{"compound": "baddeleyite-type hafnia", "system": "H interstitial neighboring a H interstitial, charge +1, spin 1/2, about C1 symmetry, nucleus: Hf with 7 O at 2.10 to 2.23 Å and 1 H at 2.37 Å, with the most spin", "method": "r²SCAN on HSE06 geometries", "remark": "hardly checked against measurements for such a metal; this charge is never the stable one; the orbital term is left out, and may be large; the isotropic part lacks core polarization", "¹⁷⁷Hf Fermi contact hyperfine interaction [MHz]": -19.4, "dipolar ¹⁷⁷Hf hyperfine coupling constant T (A∥ = a_iso + 2T) [MHz]": 5.37}